Computed values

At the r²SCAN+rVV10 shifted to the HSE06 gap level, CsTlAgBr₆ (C2, #5) shows a calculated absorption onset energy minus bandgap of 0.09 eV, an energy at which direct absorption first reaches 10 per micrometre of 1.32 eV, a direct-transition absorption coefficient α(589 nm) of 14 per μm and a photovoltaic efficiency limit of a 0.5 μm film from direct optical transitions of 19.5 %.

According to r²SCAN, Sc₃Pt₃CuGe₂ (P6̄2m, #189) has a Sc 3d electron count per atom (filled states) of 1.8, a scandium 3d band centre (filled states only, Fermi level at zero) of -2.43 eV, a Pt 5d electron count per atom (filled states) of 9.0, a platinum 5d band centre (filled states only, Fermi level at zero) of -3.89 eV, a Cu 3d electron count per atom (filled states) of 9.7 and a copper 3d band centre (filled states only, Fermi level at zero) of -3.16 eV.

At the r²SCAN level, YIrIn₄Ga (P4/mmm, #123) shows an ε_2^inter(3 eV) of 13 and an ε_2^inter(5 eV) of 7.1.

According to r²SCAN, La₂Pd₂Ge (Immm, #71) has a d_NN(Pd–Pd) of 2.74 angstrom, a minimum Pd–Ge interatomic distance of 2.77 angstrom and a minimum La–Pd interatomic distance of 2.95 angstrom.

At the r²SCAN level, LaAu(CO3)2 (C2/c) shows a compression modulus of 74 GPa.

According to r²SCAN shifted to the HSE06 gap, AgBi₂InS₅ (Cmc2₁, #36) has a n_a(589 nm) of 3.43, a refractive index at 589 nm for light polarized along b of 3.37 and a refractive index n_c at 589 nm of 3.24.

At the r²SCAN+rVV10 level, Ba₆Se₃SCl₂ (C2/m, #12) shows a ratio of absorption cross-section to particle volume for a small sphere suspended in water at wavelengths of 400 to 700 nm of 1.6 μm²/μm³ and a ratio of absorption cross-section to particle volume for a small sphere suspended in water at wavelengths of 700 to 1350 nm of 34 μm²/μm³.

According to r²SCAN, Ca₄PdAg₃ (Pmm2, #25) has a width of the energy range where the principal components of Re ε differ in sign of 0.00 eV and an avg. Im ε_inter for λ from 800 to 2500 nm of 24.

According to r²SCAN, Na2YIrO6 (P21/c) has a magnetic moment per atom of 0.00 μB/atom.

At the r²SCAN level, Sc₂Co₃Cu (R3̄m, #166) shows a reflectivity for light of wavelength 450 nm of 53 %, a reflectivity for light of wavelength 550 nm of 57 %, a reflectivity for light of wavelength 633 nm of 59 % and a reflectivity for light of wavelength 650 nm of 59 %.

At the r²SCAN level, SrIn (I4/mmm, #139) shows a mean atoms-in-molecules (AIM) charge on Sr of 1.27 e and a mean atoms-in-molecules (AIM) charge on In of -1.27 e.

At the r²SCAN level, TlV₂S₄ (Imm2, #44) shows a zz component of the Tl electric-field-gradient tensor in its principal axis system of -9.71 ×10²¹ V/m², a thallium electric field gradient (EFG) asymmetry parameter of 0.47, a zz component of the V electric-field-gradient tensor in its principal axis system of 5.05 ×10²¹ V/m², a vanadium electric field gradient (EFG) asymmetry parameter of 0.96, a size of the V NMR quadrupolar coupling C_Q of 6.35 MHz and a maximum vanadium nuclear quadrupole resonance (NQR) frequency of 1.23 MHz.